First-principles data

crystal, space group, case, functional, calculated band gap [eV], measured
Mg2Cd2STe3, #8, "-3.6% (001) biaxial strain, out-of-plane dimension fixed", DD-r²SCANH, 2.69, -
Mg3V2O8, #64, +0.5% isotropic strain within the (001) plane, DD-RSH-CAM, 6.96, "unstrained Mg3V2O8 (Cmce): optical gap 3.85 eV (fundamental absorption boundary, optical absorption)"